Computed values

Al2B5N4Sb3 [R3m, No. 160]; r2SCAN+rVV10; formation energy 0.13 eV per atom
Sn5Zn2Se3Te4 [Imm2, No. 44]; PBEsol; formation energy -0.28 eV per atom
Hf2NbTe6 [C2/m, No. 12]; BEEF-vdW; formation energy -0.63 eV per atom
SrMg2InGe [I4mm, No. 107]; r2SCAN; formation energy -0.47 eV per atom
Cu2WCl6 [R3, No. 146]; rev-vdW-DF2; formation energy -0.72 eV per atom
Li2CaAg2Bi2 [R-3m, No. 166]; HSE06 (remark: doubtful: it includes the strain energy of another functional's geometry); formation energy -0.51 eV per atom
CoNiRhSe4 [Cm, No. 8]; PET-OMat-S (machine-learned potential); formation energy -0.30 eV per atom
LaPO4 [I41/a]; r2SCAN; formation energy -3.30 eV per atom [measured: LaPO4 (monoclinic, P21/c): formation enthalpy -1912.5 kJ/mol, or -3.3036 eV/atom (298 K)]
BaPtGe [P2_13, No. 198]; LAK (remark: doubtful: it includes the strain energy of another functional's geometry); formation energy -1.02 eV per atom
La3TiAl2O9 [P-3m1]; r2SCAN; formation energy -3.61 eV per atom
TaTi3C2Ge2 [Pmm2, No. 25]; PET-OMat-S (machine-learned potential); formation energy -0.34 eV per atom
Ru2N [I4_1/amd, No. 141]; MACE-MPA-0 (machine-learned potential); formation energy 0.55 eV per atom
LaLiF4 [P4/mmm, No. 123]; PET-MAD-S 1.6 (machine-learned potential); formation energy -3.92 eV per atom
Ta7Fe [I4/mmm, No. 139]; PET-OMat-S (machine-learned potential); formation energy 0.00 eV per atom
CaFeNiSi2 [F222]; LDA (remark: doubtful: it includes the strain energy of another functional's geometry); formation energy -0.68 eV per atom
NbCo6Cu5 [Cmmm, No. 65]; r2SCAN (remark: doubtful: it relaxed to a cell whose proportions differ from the given one's by over 8%); formation energy 0.12 eV per atom